First-principles data

| compound | case | method | remark | result |
|---|---|---|---|---|
| α-cristobalite SiO2(101) with 4.9 single silanols per nm² | band of the O-H stretch of weakly hydrogen-bonded OH bonded to Hf and Si (one mode per cell) at the reacting site after the step O-HfCl3* + tBuOH → O-HfCl2(OtBu)* + HCl (earlier: HfCl4 binds at O-H and loses Cl as HCl), 1.6 nm² cell | r2SCAN+rVV10 | the product may have lower forms | mean length of the stretching bonds 0.973 Å; Cartesian force constant between the bond's two atoms (along the bond) 44.7 eV/Å²; hydrogen-bond length from H to O 2.41 Å |
| hydroxylated monoclinic HfO2(-111), with 2.3 terminal OH and 2.3 bridging OH per nm² | band of the C-C stretch of CH bonded to two C and Ru (the lower in wavenumber of 2 such; one mode per cell) at the reacting site after the step O-H* + RuCp2 → O-Ru(C5H5)* + CpH, 1.3 nm² cell | r2SCAN+rVV10 | the product may have lower forms | mean length of the stretching bonds 1.432 Å; Cartesian force constant between the bond's two atoms (along the bond) 27.8 eV/Å²; share of the named motion in the band 80 % |